First-principles data

Compound	Symmetry	Case	Method	Result
rhombohedral Np$_{2}$NSb	R-3m	(11-20) facet, 6.7-Å-thick slab	LDA	density of states within about 0.2 eV of the Fermi energy 3.191 states/eV per atom; spin polarisation near the Fermi level 79.89 %
orthorhombic HfTa$_{5}$Mo$_{6}$	Immm	(001) facet, 6.8-Å-thick slab	HSE06	density of states within about 0.2 eV of the Fermi energy 0.760 states/eV per atom
monoclinic NbVSb$_{4}$	Cm	(010) facet, 3.6-Å-thick slab	r2SCAN	density of states within about 0.2 eV of the Fermi energy 0.472 states/eV per atom; spin polarisation near the Fermi level -10.02 %; max. atomic spin moment m$_{s}$ 2.152 μB
BaPt2Al2	I4/mmm	-	LDA	density of states within about 0.2 eV of the Fermi energy 0.435 states/eV per atom
V3C	Pmmn	(100) surface, 8.3 Å film	r2SCAN+D3(BJ)	density of states within about 0.2 eV of the Fermi energy 0.675 states/eV per atom; spin polarisation near the Fermi level -16.79 %; max. atomic spin moment m$_{s}$ 1.306 μB
tetragonal La$_{5}$SnTe$_{4}$	I4/m	(110) facet, 14.4-Å-thick slab	r2SCAN	density of states within about 0.2 eV of the Fermi energy 0.572 states/eV per atom
tetragonal BaMgIn$_{3}$	I-4m2	(100) facet, 9.5-Å-thick slab	PBEsol	density of states within about 0.2 eV of the Fermi energy 0.473 states/eV per atom
rhombohedral V$_{2}$AlC	R3m	(11-20) facet, 4.3-Å-thick slab	r2SCAN+D3(BJ)-ATM	density of states within about 0.2 eV of the Fermi energy 0.400 states/eV per atom
CaIr2B2	Fddd	-	rMS-RPBEl	density of states within about 0.2 eV of the Fermi energy 0.160 states/eV per atom
monoclinic Fe$_{2}$Pt$_{2}$PdNi$_{2}$	C2/m	(001) facet, 11.7-Å-thick slab	rMS-RPBEl	density of states within about 0.2 eV of the Fermi energy 0.770 states/eV per atom; spin polarisation near the Fermi level -59.43 %; max. atomic spin moment m$_{s}$ 3.404 μB
orthorhombic Ag$_{2}$AsSe$_{3}$	Imm2	(010) facet, 12.0-Å-thick slab	PBEsol	density of states within about 0.2 eV of the Fermi energy 0.430 states/eV per atom
tetragonal Sc$_{4}$Ge$_{2}$O	I4/mmm	(100) facet, 6.2-Å-thick slab	r2SCAN	density of states within about 0.2 eV of the Fermi energy 0.918 states/eV per atom
rhombohedral MgSc$_{4}$AgZn$_{2}$	R-3m	(11-20) facet, 7.2-Å-thick slab	HSEsol	density of states within about 0.2 eV of the Fermi energy 0.809 states/eV per atom
trigonal Ir$_{2}$Pt	P-3m1	(0001) facet, 6.7-Å-thick slab	HSE06	density of states within about 0.2 eV of the Fermi energy 1.112 states/eV per atom
hexagonal GdPdSb	P6$_{3}$mc	(10-10) facet, 3.9-Å-thick slab	PBEsol+U+SOC	density of states within about 0.2 eV of the Fermi energy 0.439 states/eV per atom; max. atomic spin moment m$_{s}$ 6.943 μB; maximum absolute m$_{orb}$ over all atomic sites 0.009 μB
hexagonal Hf$_{2}$PdP$_{2}$	P6$_{3}$/mmc	(10-10) facet, 13.5-Å-thick slab	HSE06	density of states within about 0.2 eV of the Fermi energy 0.252 states/eV per atom